Formula; Space group; Theory; Elastic constant (C44) [GPa]; Elastic constant (C55) [GPa]; Elastic constant (C66) [GPa]
MgBa2AsP; Cmc21; r2SCAN+rVV10 and r2SCAN; 20.7; 32.8; 30.4